First-principles data

## Sc2MnCo2 (space group Immm)
DFT-r2SCAN results
average interband ε₂ between 800 and 2500 nm: 32

## TiNbC2 (space group P4/mmm)
DFT-r2SCAN results
average interband ε₂ between 800 and 2500 nm: 8.8

## Y3Cu3Al8 (space group Immm)
DFT-r2SCAN results
average interband ε₂ between 800 and 2500 nm: 34

## Y2PdAl6Si4 (space group R-3m)
DFT-r2SCAN results
average interband ε₂ between 800 and 2500 nm: 19

## Ag5Ge (space group Cmmm)
DFT-r2SCAN results
average interband ε₂ between 800 and 2500 nm: 36

## Sc6Ru5Sb (space group Immm)
DFT-r2SCAN results
average interband ε₂ between 800 and 2500 nm: 39

## Y2ZrIr4Ge3 (space group P-4m2)
DFT-r2SCAN results
average interband ε₂ between 800 and 2500 nm: 24

## CaAuAl3 (space group I4mm)
DFT-r2SCAN results
average interband ε₂ between 800 and 2500 nm: 21

## Y3ThRu4 (space group R-3m)
DFT-r2SCAN results
average interband ε₂ between 800 and 2500 nm: 46

## Sc4PdSnO (space group Cmcm)
DFT-r2SCAN results
average interband ε₂ between 800 and 2500 nm: 28

## Ca3ScHf2P6 (space group C2/m)
DFT-r2SCAN results
average interband ε₂ between 800 and 2500 nm: 9.9

## Cu3Ag (space group C2/m)
DFT-r2SCAN results
average interband ε₂ between 800 and 2500 nm: 6.2

## Mn2Pd8S (space group P4/mmm)
DFT-r2SCAN results
average interband ε₂ between 800 and 2500 nm: 42

## YAuAs2 (space group Cmce)
DFT-r2SCAN results
average interband ε₂ between 800 and 2500 nm: 17

## Pt3AuZn2 (space group P4/mmm)
DFT-r2SCAN results
average interband ε₂ between 800 and 2500 nm: 18

## CoPt3Bi8 (space group P2/m)
r²SCAN+rVV10 results
average interband ε₂ between 800 and 2500 nm: 37

## Zr4O (space group R-3)
DFT-r2SCAN results
average interband ε₂ between 800 and 2500 nm: 39

## Ag2InAl2 (space group P4/mbm)
DFT-r2SCAN results
average interband ε₂ between 800 and 2500 nm: 60

## YRhGa3Ge (space group I4mm)
DFT-r2SCAN results
average interband ε₂ between 800 and 2500 nm: 39

## Mn2ZnC (space group R3m)
DFT-r2SCAN results
average interband ε₂ between 800 and 2500 nm: 37

## La2In3 (space group P4/mbm)
DFT-r2SCAN results
average interband ε₂ between 800 and 2500 nm: 36

## La5Ge3C (space group P6_3/mcm)
DFT-r2SCAN results
average interband ε₂ between 800 and 2500 nm: 21

## Sr2AgAu3Bi4 (space group P-4m2)
r²SCAN+rVV10 results
average interband ε₂ between 800 and 2500 nm: 17

## LaAuAl5 (space group P4/mmm)
DFT-r2SCAN results
average interband ε₂ between 800 and 2500 nm: 35